crystal & case & functional & log10 of the forward rate constant in s⁻¹ at 200 °C & log10 of the forward rate constant in s⁻¹ at 300 °C & log10 of the forward rate constant in s⁻¹ at 400 °C & log10 of the reverse rate constant in s⁻¹ at 300 °C, per site at unit coverages \\
\hline
NH3(ad) → NH2(ad) + H(ad) on EtCp/Ir(211) (EtCp precoverage 1.6 × 10¹⁴ cm⁻²) & 1.82 nm² cell & harmonic transition-state theory on RPBE//rev-vdW-DF2 & 5.3 & 6.6 & 7.6 & 0.3 \\